DFT results

formula & system & method & remark & result \\
\hline
amorphous In-Ga-Zn-O (In:Ga:Zn = 3:2:1) & In atom (neighbours O at 2.10, 2.15, 2.15, 2.17, 2.36 and 2.36 Å; nearest metal Ga at 3.00 Å), defect-free, quenched sample 8 & r²SCAN ΔSCF & not checked against measurements; a learned potential made the glass & In 3d BE shift vs. mean In BE of the defect-free film 0.12 eV \\
amorphous indium zinc oxide with an atomic In:Zn ratio of 2:1 & In atom (neighbours O at 2.12, 2.13, 2.14 and 2.14 Å; H at 1.87 Å; nearest metal In at 3.13 Å; 1.87 Å from the defect) at interstitial H (charge -1; as H on metal; nearest metals In at 1.9 Å, In at 2.0 Å, Zn at 2.5 Å, Zn at 2.8 Å and In at 3.0 Å) & HSE06 ΔSCF on r²SCAN geometries & not checked against measurements; a learned potential made the glass; usually not the lowest form at this charge; without the cell's charged background, about 0.2 eV higher per unit of positive charge & In 3d BE shift vs. mean In BE of the defect-free film -0.05 eV \\
amorphous In-Ga-Zn-O (In:Ga:Zn = 2:1:3) & metal with a share of the trapped electrons at an O vacancy holding one H (charge -1; with two electrons trapped on metals) & r²SCAN ΔSCF & not checked against measurements; a learned potential made the glass; without the cell's charged background, about 0.2 eV higher per unit of positive charge; most sites may ionize in a larger cell; some sites aren't minima in HSE06; some sites include a lasting rearrangement of the glass; most sites are probably less stable than at charge +1 & In 3d ⟨ΔE$_{b}$⟩ over 27 In sites (zero at the mean In binding energy of the film without defects) -0.40 eV; ΔE$_{B}$(In 3d) relative to the In average in the defect-free film (minimum of 27 In sites) -1.12 eV; highest In 3d core-level shift among 27 In sites, relative to the mean In 3d binding energy of the defect-free film 0.09 eV; In 3d XPS binding-energy shift from the element's average in the defect-free film (mean over the 4 sites 3-fold coordinated by O) -0.33 eV; In 3d XPS binding-energy shift from the element's average in the defect-free film (mean over the 16 sites 4-fold coordinated by O) -0.39 eV; In 3d XPS binding-energy shift from the element's average in the defect-free film (mean over the 4 sites 5-fold coordinated by O) -0.64 eV \\
amorphous indium zinc oxide with an atomic In:Zn ratio of 5:1 & In atom (neighbours O at 2.11, 2.16, 2.19 and 2.24 Å; H at 1.78 Å; nearest metal In at 3.17 Å; 1.78 Å from the defect) at an O vacancy holding two H (charge +2; as one H on metal and a hydroxyl; the missing O was bonded to 3 In; nearest metals In at 2.0 Å, In at 2.3 Å, In at 2.7 Å, Zn at 2.8 Å and In at 3.5 Å) & LAK ΔSCF on r²SCAN geometries & not checked against measurements; a learned potential made the glass; without the cell's charged background, about 0.2 eV higher per unit of positive charge & In 3d BE shift vs. mean In BE of the defect-free film 0.33 eV \\
amorphous In-Ga oxide (In:Ga = 2:1) & In atom (with a share of the trapped electrons; neighbours O at 2.17, 2.21, 2.23, 2.34 and 2.37 Å; nearest metal Ga at 3.08 Å; 1.86 Å from the defect) at an O vacancy (charge 0; the missing O was bonded to 2 In and 1 Ga; nearest metals Ga at 1.5 Å, In at 1.9 Å, In at 2.4 Å, In at 3.2 Å and Ga at 3.3 Å) & LAK ΔSCF on r²SCAN geometries & not checked against measurements; a learned potential made the glass & In 3d BE shift vs. mean In BE of the defect-free film -0.46 eV \\
amorphous indium zinc oxide with an atomic In:Zn ratio of 1:2 & In atom (with a share of the trapped electrons; neighbours O at 2.06, 2.09 and 2.31 Å; nearest metal Zn at 2.56 Å; 3.11 Å from the defect) at interstitial H (charge -1; as a hydroxyl; nearest metals Zn at 2.5 Å, Zn at 2.7 Å, In at 2.8 Å, Zn at 2.8 Å and In at 3.1 Å) & LAK ΔSCF on r²SCAN geometries & not checked against measurements; a learned potential made the glass; it may ionize in a larger cell; metals trap two of the electrons, and in HSE06 such forms are almost never as stable as charge +1; includes a lasting rearrangement of the glass; without the cell's charged background, about 0.2 eV higher per unit of positive charge & In 3d BE shift vs. mean In BE of the defect-free film -0.98 eV \\
amorphous In-Ga-Zn oxide (In:Ga:Zn = 1:4:1) & In atom (with a share of the trapped electrons; neighbours O at 2.08, 2.17 and 2.19 Å; nearest metal Ga at 2.67 Å; 1.57 Å from the defect) at an O vacancy (charge 0; the missing O was bonded to 1 In, 1 Ga and 1 Zn; nearest metals Ga at 1.5 Å, In at 1.6 Å, Zn at 2.2 Å, Ga at 3.3 Å and Ga at 3.6 Å) & r²SCAN ΔSCF & not checked against measurements; a learned potential made the glass & In 3d BE shift vs. mean In BE of the defect-free film 0.09 eV \\
amorphous indium gallium oxide with an atomic In:Ga ratio of 3:1 & In atom (neighbours O at 2.10, 2.20, 2.20, 2.20 and 2.39 Å; H at 1.89 Å; nearest metal In at 3.04 Å; 1.89 Å from the defect) at an O vacancy holding one H (charge +1; as H on metal; the missing O was bonded to 3 In and 1 Ga; nearest metals In at 2.1 Å, In at 2.1 Å, Ga at 2.4 Å, In at 2.6 Å and In at 3.6 Å) & HSE06 ΔSCF on r²SCAN geometries & not checked against measurements; a learned potential made the glass; without the cell's charged background, about 0.2 eV higher per unit of positive charge & In 3d BE shift vs. mean In BE of the defect-free film 0.35 eV \\